r2SCAN meta-GGA predicts that KFeAlH6 [P312] (temperature: 450, phases: crystal) has a volume of the crystal at 450 K, by ab initio dynamics of 10.56 Å³ per atom.